Simulation summary

Sr3CdO4 (space group Cmmm)
functional: r2SCAN meta-GGA
incompressibility: 102 GPa

thallium copper zirconium sulfide (TlCuZrS₃) (space group Cmcm, No. 63)
functional: HSE06+D3
E_f: -1.15 eV atom⁻¹

Fe2SiS4 (space group Pnma)
functional: r2SCAN meta-GGA
MFP below which phonons contribute 50% of κ_lat at room temperature (r²SCAN, BTE): 32.0 nm
4-phonon to total scattering rate ratio for heat-carrying modes (phonon BTE, r2SCAN, 300 K): 5.2 %
r2SCAN lattice thermal conductivity for 50 nm grains normalized to the bulk value at room temperature: 59.1 %

Gd-Ru-Ga compound GdRuGa₃ (space group Pm-3m, No. 221)
functional: Meep, on r2SCAN+rVV10
193 nm extinction ratio as a wire-grid polarizer: 19.1 dB
193 nm transmittance as a wire-grid polarizer: 32 %

Ca2TiWO6 (space group P21/c)
functional: an independent-particle absorption spectrum (r2SCAN+U)
maximum theoretical power conversion efficiency (PCE) of a solar absorber layer 100 nm thick: 14.1 %

HfZr (space group P-6m2), (10-12) surface
functional: r2SCAN meta-GGA
surface energy: 1.98 J m⁻²

strontium bismuth iodide (Sr₈Bi₅I) (space group I-4, No. 82)
functional: DD-RSH-CAM
bandgap calculated with the DD-RSH-CAM functional: 1.29 eV

Mn-Co-Al compound Mn₂Co₃Al (space group Cmmm, No. 65)
functional: r2SCAN+DMFT at 600 K with a fixed double counting, paramagnetic, with an assumed rate for phonons
dc resistivity ρ at T = 600 K (DMFT): 159 micro-ohm cm
Seebeck coefficient S at T = 600 K from dynamical mean-field theory: 15.9 μV/K